DFT results

V$_{N}^{×}$ (site 1 of 8) in ordered Ge$_{2.5}$Si$_{0.5}$N$_4$ (space group Pm) (28-atom host supercell) was studied in PBE, where its mean outward relaxation of the nearest neighbours around the defect equals -0.114 Å and its largest atomic shift in the host crystal equals 0.267 Å.